DFT results

With PBE0, we obtain for ScAlN2 (space group #156) (on the lattice of GaAlN2) a calculated minimum vertical band gap of 5.050 eV.